DFT results

ωB97M-V/SMD//B3LYP-D4 predicts that Si-O hydrolysis aided by H₂PO₄⁻ (aqueous, SiO₂ modeled as the cluster Si(OSiH₃)₃-OH) (associative attack at 1 molar etchant, with 3 more water molecules included explicitly) (remark: this method missed its lab check; in ωB97M-V/SMD it lies below a neighboring minimum, so is no barrier from that side) has a Gibbs free energy of TS3 (H transfer) relative to the separated reactants at 25 °C of 54.5 kJ mol⁻¹.